With PET-OMAD-S (machine-learned potential), we obtain for a neutral Cu-on-La antisite in La2Ir3CuP4 (P-4m2) (30-atom cell, from the pure elements) a defect formation energy of 4.52 eV.
Calculations on neutral V$_{Si}$ (site 6 of 9) in Ge2 Si13 Sn1 (Cm, No. 8) (32-atom cell, from the pure elements) with N12 (remark: doubtful: it includes the strain energy of another functional's geometry) yield a defect formation energy of 1.94 eV.
Calculations on a neutral Ag vacancy (site 1 of 2) in Pd12Ag3Cu (P4/mmm) (32-atom cell, from the pure elements) with DFT-r2SCAN yield a defect formation energy of 1.52 eV.
With DFT-r2SCAN, we obtain for neutral Ga$_{Mg}$ in Ga5 Mg1 (R32, No. 155) (24-atom cell, Ga-rich) a defect formation energy of 0.97 eV.
With vdW-DF3-opt2, we obtain for neutral V$_{S}$ (site 2 of 5) in Cd8 S7 Se1 (Pmm2, No. 25) (32-atom cell, from the pure elements) (remark: doubtful: it includes the strain energy of another functional's geometry) a defect formation energy of 2.76 eV.
With DFT-PBEsol, we obtain for neutral V$_{Ag}$ (site 5 of 5) in Ag5 Al4 Cu1 (Pm, No. 6) (40-atom cell, from the pure elements) a defect formation energy of 0.98 eV.
With rMS-RPBEl, we obtain for neutral V$_{N}$ (site 5 of 5) in Al3 B2 N5 (R3m, No. 160) (40-atom cell, from the pure elements) (remark: doubtful: it includes the strain energy of another functional's geometry) a defect formation energy of 4.74 eV.
Calculations on neutral V$_{Pt}$ (11-fold site) in P1 Pt5 Sn1 (P4/mmm, No. 123) (28-atom cell, from the pure elements) with r2SCAN-L (remark: doubtful: it includes the strain energy of another functional's geometry) yield a defect formation energy of 0.19 eV.
With DFT-PBEsol, we obtain for neutral V$_{Na}$ in Cu4 Na1 S4 (P$\bar{3}$m1, No. 164) (36-atom cell, from the pure elements) a defect formation energy of 1.81 eV.
With r2SCAN-L, we obtain for a neutral F interstitial in ScF3 (R-3c) (32-atom cell, Sc-rich) (remark: doubtful: it includes the strain energy of another functional's geometry) a defect formation energy of 6.02 eV.
With r2SCAN+D3(BJ)-ATM, we obtain for neutral V$_{Zn}$ in Cu4 Zn1 Zr1 (F$\bar{4}$3m, No. 216) (24-atom cell, from the pure elements) a defect formation energy of 2.08 eV.
With r2SCAN+rVV10, we obtain for neutral H$_{i}$ in Cs1 In2 O2 Rb1 (Cm, No. 8) (36-atom cell, from the pure elements) (remark: doubtful: it includes the strain energy of another functional's geometry) a defect formation energy of 0.63 eV.
Calculations on neutral Li$_{i}$ in Cd2 In1 O8 Sc3 (Cm, No. 8) (28-atom cell, from the pure elements) with DFT-r2SCAN yield a defect formation energy of -0.24 eV.
With DFT (LDA), we obtain for neutral Ga$_{In}$ (site 1 of 4) in As4 Ga1 In4 Sb1 (Imm2, No. 44) (30-atom cell, from the pure elements) (remark: doubtful: it includes the strain energy of another functional's geometry) a defect formation energy of -0.03 eV.
With DFT-HSE06, we obtain for a neutral Cu vacancy (14-fold site) in CoNi3Cu2Al6 (Amm2) (24-atom cell, from the pure elements) (remark: doubtful: it includes the strain energy of another functional's geometry) a defect formation energy of 0.36 eV.
With DFT-r2SCAN, we obtain for a neutral Nb vacancy (site 5 of 5) in Nb14ZnSn (P4/mmm) (32-atom cell, from the pure elements) a defect formation energy of 2.44 eV.
Calculations on neutral V$_{Ag}$ in Ag1 Co1 Cu5 (I4mm, No. 107) (35-atom cell, from the pure elements) with PET-OMat-S (machine-learned potential) yield a defect formation energy of 0.11 eV.
Calculations on neutral Sr$_{i}$ in Ba2 Cu1 Sr2 (P4/mmm, No. 123) (30-atom cell, from the pure elements) with DFT-HSE06 (remark: doubtful: it includes the strain energy of another functional's geometry) yield a defect formation energy of 0.76 eV.
With DFT-PBEsol, we obtain for a neutral Ne interstitial in Mg3Pt3In2 (P63/mcm) (32-atom cell, from the pure elements) a defect formation energy of 1.53 eV.
Calculations on neutral V$_{Si}$ (site 5 of 6) in Ir3 Ni5 Si8 (Cm, No. 8) (32-atom cell, from the pure elements) with PET-OMat-S (machine-learned potential) yield a defect formation energy of 2.33 eV.
With r2SCAN+D3(BJ), we obtain for neutral V$_{Cu}$ in Au1 Cu2 Mg3 Y3 (P31m, No. 157) (27-atom cell, from the pure elements) a defect formation energy of 1.10 eV.
Calculations on neutral V$_{C}$ in C6 Co1 Cs2 Li1 N6 (Fm$\bar{3}$m, No. 225) (32-atom cell, from the pure elements) with DFT (LDA) (remark: doubtful: it includes the strain energy of another functional's geometry) yield a defect formation energy of 2.40 eV.
Calculations on neutral Al$_{Sb}$ (site 3 of 3) in Al5 As3 In1 Sb3 (P3m1, No. 156) (36-atom cell, from the pure elements) with DFT-r2SCAN yield a defect formation energy of 2.65 eV.
With DFT-r2SCAN, we obtain for a neutral Si vacancy (site 7 of 9) in Sn6GeSi9 (Cm) (48-atom cell, from the pure elements) (remark: doubtful: a label or description may not fit the structure that was computed) a defect formation energy of 0.19 eV.